r2SCAN predicts that the (110) surface of LiPt2Al [Fm-3m] (remark: on (110), with the saddle 0.11 eV below the gas) has a r2SCAN E$_{act}$ for surface dissociation of CO$_2$ (gas-phase initial state) of 0.00 eV.
HSE06 gives Na2SrV4O12 [P4/nbm] a ΔH$_f$ of -2.54 eV atom⁻¹.
r²SCAN+rVV10 gives BiV$_4$O$_8$(AsO$_4$)$_3$ [P-4] a crystallographic density D$_x$ of 4.84 g/cm^3, a ΔE vs. competing phases of 114 meV per atom and a cohesive energy of 4.95 eV atom⁻¹.
r2SCAN predicts that Co$_2$FeN$_3$(010) surface [Imm2] has an electron work function of 4.99 eV.
r²SCAN+U predicts that Cr$_4$Sb$_2$O$_9$ [C2/c] has a V/N of 12.0 Å³/atom.
r2SCAN gives the (11-26) surface of LiNbO3-type ZnSnO3 [R3c] (remark: may be polar) a surface formation energy of 1.64 J/m².
the study of a defect (r²SCAN, along one configuration coordinate) gives P on S's site in RbCuGaAlS4 [C2/c] a defect Huang-Rhys factor S of 8.4.
r²SCAN+rVV10 gives MgSi$_8$As$_{10}$ [C2/m] a ΔH$_f$ of -0.05 eV atom⁻¹.
r2SCAN predicts that La$_3$RhC$_4$ [C2/m] has a crystallographic density D$_x$ of 6.60 g/cm^3, a ΔE vs. competing phases of 34 meV per atom, a cohesive energy of 6.37 eV atom⁻¹ and a N(E$_F$) of 0.22 per eV per atom.
r2SCAN predicts that YGaN$_2$(010) surface [Pna2$_1$] has a surface formation energy of 1.34 J/m².
r2SCAN gives Zr$_5$Si$_2$SbO [Cmcm] a Wulff-averaged surface energy of 1.55 J/m², a percentage of total facet area from the dominant form in the equilibrium morphology of 26 %, a particle flatness (Wulff model) of 1.12, a degree of elongation of the equilibrium particle shape of 1.03, an equilibrium morphology sphericity of 0.95 and an E$_{form}$ (5 nm NP) of -1.115 eV atom⁻¹.
r2SCAN gives the $\mathrm{V_{Al}}^{0}$ defect in Nb$_3$Al$_2$C [P4$_1$32] (Al-rich) a defect formation energy of 2.87 eV.